DFT results

Task: estimate the r2SCAN, at 300 K with vibrations result for LuScO3 (space group R-3).
Answer: volume at 300 K with vibrations by r2SCAN 12.72 Å³ per atom